Computed values

Compound & System & Method & Remark & Result \\
\hline
amorphous form of InGaZnO$_{4}$ & O atom (bonded to 2 Ga and 1 Zn; 3.32 Å from the defect) at an O vacancy holding one H (charge -1; as H on metal; the missing O was bonded to 1 In and 2 Zn; nearest metals Zn at 1.9 Å, In at 2.2 Å, Zn at 2.4 Å, Ga at 3.0 Å and Zn at 3.5 Å) & LAK on r²SCAN geometries & such values missed their lab check; a learned potential made the glass; metals trap two of the electrons, and in HSE06 such forms are almost never as stable as charge +1 & quadrupole coupling C_Q of ¹⁷O 5.66 MHz \\
non-crystalline In–Ga–Zn oxide with [In]:[Ga]:[Zn] = 1:3:2 & O atom (bonded to 2 Ga and 1 Zn; 2.58 Å from the defect) at an O vacancy (charge 0; the missing O was bonded to 2 Ga and 1 Zn; nearest metals Ga at 1.5 Å, Ga at 1.8 Å, Zn at 2.7 Å, Ga at 3.4 Å and Zn at 3.5 Å) & DFT (r2SCAN) & such values missed their lab check; a learned potential made the glass & quadrupole coupling C_Q of ¹⁷O 4.75 MHz; field-gradient asymmetry η 0.72 \\
non-crystalline In–Ga–Zn oxide with [In]:[Ga]:[Zn] = 3:1:2 & O atom (bonded to 1 In, 1 Ga and 2 Zn at 1.86 to 2.21 Å), defect-free, quenched sample 2 & LAK on r²SCAN geometries & such values missed their lab check; a learned potential made the glass & quadrupole coupling C_Q of ¹⁷O -3.03 MHz \\
non-crystalline In–Ga–Zn oxide with [In]:[Ga]:[Zn] = 4:1:1 & O atom (bonded to 3 In and 1 Zn; 2.88 Å from the defect) at an O vacancy (charge 0; the missing O was bonded to 2 In and 1 Ga; nearest metals In at 1.6 Å, In at 1.8 Å, Ga at 2.8 Å, In at 3.2 Å and In at 3.9 Å) & HSE06 on r²SCAN geometries & such values missed their lab check; a learned potential made the glass; includes a lasting rearrangement of the glass & quadrupole coupling C_Q of ¹⁷O 3.04 MHz \\
non-crystalline In–Ga–Zn oxide with [In]:[Ga]:[Zn] = 10:1:1 & O atom (bonded to 3 In; 3.43 Å from the defect) at an O vacancy holding one H (charge +1; as H on metal; the missing O was bonded to 3 In; nearest metals In at 1.9 Å, In at 2.2 Å, In at 2.8 Å, In at 3.3 Å and In at 3.6 Å) & LAK on r²SCAN geometries & such values missed their lab check; a learned potential made the glass & quadrupole coupling C_Q of ¹⁷O 3.84 MHz \\
non-crystalline In–Ga–Zn oxide with [In]:[Ga]:[Zn] = 1:3:6 & O atom (bonded to 1 Ga and 3 Zn; 3.16 Å from the defect) at an O vacancy holding two H (charge +2; as one H on metal and a hydroxyl; the missing O was bonded to 1 Ga and 3 Zn; nearest metals Ga at 1.8 Å, Zn at 2.1 Å, Zn at 2.3 Å, Zn at 2.8 Å and Zn at 3.3 Å) & HSE06 on r²SCAN geometries & such values missed their lab check; a learned potential made the glass; the structure isn't a minimum in HSE06 & quadrupole coupling C_Q of ¹⁷O 3.78 MHz \\
non-crystalline In–Ga–Zn oxide with [In]:[Ga]:[Zn] = 1:2:1 & O atom (bonded to 2 Ga and 2 Zn; to 2 Ga and 1 Zn without the defect; 2.99 Å from the defect) at an O vacancy (charge 0; the missing O was bonded to 3 Ga; nearest metals Ga at 1.6 Å, Ga at 1.8 Å, Ga at 2.4 Å, Zn at 2.7 Å and Ga at 3.5 Å) & DFT (r2SCAN) & such values missed their lab check; a learned potential made the glass & quadrupole coupling C_Q of ¹⁷O -4.05 MHz; field-gradient asymmetry η 0.49 \\
amorphous In-Zn mixed oxide with a molar In-to-Zn ratio of 1:1 & O atom (bonded to 3 In and 1 Zn at 2.09 to 2.34 Å), defect-free, quenched sample 4 & r²SCAN with semicore states & such values missed their lab check; a learned potential made the glass & quadrupole coupling C_Q of ¹⁷O 3.47 MHz \\
non-crystalline In–Ga–Zn oxide with [In]:[Ga]:[Zn] = 1:1:4 & O atom (bonded to 1 In, 1 Ga and 2 Zn at 1.89 to 2.38 Å), defect-free, quenched sample 3 & r²SCAN with semicore states & such values missed their lab check; a learned potential made the glass & quadrupole coupling C_Q of ¹⁷O 2.92 MHz \\
non-crystalline In–Ga–Zn oxide with [In]:[Ga]:[Zn] = 2:2:1 & O atom (bonded to 1 In, 1 Ga and 2 Zn at 1.89 to 2.39 Å), defect-free, quenched sample 4 & LAK on r²SCAN geometries & such values missed their lab check; a learned potential made the glass & quadrupole coupling C_Q of ¹⁷O -2.22 MHz \\
non-crystalline In–Ga–Zn oxide with [In]:[Ga]:[Zn] = 1:4:1 & O atom (bonded to 1 In, 1 Ga and 1 Zn; to 1 In, 1 Ga and 2 Zn without the defect; 3.90 Å from the defect) at interstitial H (charge +1; as a hydroxyl; nearest metals Ga at 2.5 Å, Zn at 2.5 Å, In at 3.0 Å, Ga at 3.4 Å and In at 3.4 Å) & DFT (r2SCAN) & such values missed their lab check; a learned potential made the glass & quadrupole coupling C_Q of ¹⁷O 5.34 MHz; field-gradient asymmetry η 0.51 \\
non-crystalline In–Ga–Zn oxide with [In]:[Ga]:[Zn] = 2:1:1 & O atom (bonded to 1 In and 3 Zn; to 1 In and 4 Zn without the defect; 3.73 Å from the defect) at an O vacancy holding one H (charge +1; as H on metal; the missing O was bonded to 2 In and 1 Ga; nearest metals In at 2.1 Å, In at 2.4 Å, Zn at 2.6 Å, Ga at 2.7 Å and Zn at 3.1 Å) & LAK on r²SCAN geometries & such values missed their lab check; a learned potential made the glass & quadrupole coupling C_Q of ¹⁷O 1.58 MHz \\
amorphous In-Zn mixed oxide with a molar In-to-Zn ratio of 1:3 & O atom (bonded to 1 In and 2 Zn; to 3 In and 2 Zn without the defect; 2.75 Å from the defect) at an O vacancy holding two H (charge +2; as one H on metal and a hydroxyl; the missing O was bonded to 1 In and 3 Zn; nearest metals Zn at 2.0 Å, Zn at 2.3 Å, Zn at 2.4 Å, In at 2.4 Å and Zn at 3.2 Å) & DFT (r2SCAN) & such values missed their lab check; a learned potential made the glass & quadrupole coupling C_Q of ¹⁷O 2.31 MHz; field-gradient asymmetry η 0.55 \\
non-crystalline In–Ga–Zn oxide with [In]:[Ga]:[Zn] = 2:1:2 & O atom (bonded to 1 In and 3 Zn; 3.73 Å from the defect) at an O vacancy holding two H (charge +2; as one H on metal and a hydroxyl; the missing O was bonded to 2 In and 2 Zn; nearest metals In at 2.2 Å, In at 2.6 Å, Zn at 2.7 Å, Zn at 3.0 Å and In at 3.8 Å) & DFT (r2SCAN) & such values missed their lab check; a learned potential made the glass; the structure isn't a minimum in HSE06; the sign means little, as η is near 1 & quadrupole coupling C_Q of ¹⁷O -1.88 MHz; field-gradient asymmetry η 0.95 \\
amorphous Ga-Zn oxide (Ga:Zn = 2:1) & O atom (bonded to 3 Ga at 1.83 to 1.98 Å) (the lower in coupling of 2 such), defect-free, quenched sample 2 & HSE06 on r²SCAN geometries & such values missed their lab check; a learned potential made the glass & quadrupole coupling C_Q of ¹⁷O 4.65 MHz \\
amorphous In-Ga mixed oxide with a molar In-to-Ga ratio of 1:1 & O atom (bonded to 2 In and 2 Ga; 2.98 Å from the defect) at an O vacancy holding one H (charge +1; as H on metal; the missing O was bonded to 3 In and 1 Ga; nearest metals Ga at 1.8 Å, In at 2.3 Å, In at 2.4 Å, Ga at 3.2 Å and In at 3.3 Å) & LAK on r²SCAN geometries & such values missed their lab check; a learned potential made the glass & quadrupole coupling C_Q of ¹⁷O -1.77 MHz \\
non-crystalline In–Ga–Zn oxide with [In]:[Ga]:[Zn] = 5:1:6 & O atom (bonded to 3 In and 1 Zn; 2.67 Å from the defect) at an O vacancy holding one H (charge +1; as H on metal; the missing O was bonded to 1 In and 3 Zn; nearest metals Zn at 1.8 Å, In at 2.1 Å, Zn at 2.4 Å, Zn at 2.4 Å and In at 3.6 Å) & DFT (r2SCAN) & such values missed their lab check; a learned potential made the glass; the sign means little, as η is near 1 & quadrupole coupling C_Q of ¹⁷O -1.29 MHz; field-gradient asymmetry η 0.95 \\
amorphous In2O3 & O atom (bonded to 3 In; 3.66 Å from the defect) at an O vacancy holding one H (charge +1; as H on metal; the missing O was bonded to 3 In; nearest metals In at 2.2 Å, In at 2.2 Å, In at 2.3 Å, In at 3.8 Å and In at 3.8 Å) & HSE06 on r²SCAN geometries & such values missed their lab check; a learned potential made the glass & quadrupole coupling C_Q of ¹⁷O 4.74 MHz \\